Computed values

CsInTe$_{3}$ in P2$_{1}$/c, no. 14, (010) surface, 13.3 Å thick / GGA-PBE / E$_{vac}$ − E$_{CBM}$ 3.00 eV
PdAs2, (001) film, about 9 Å thick / rVV10 / mean density of states in a window of roughly ±0.2 eV centred on E$_{F}$ 0.457 states/eV per atom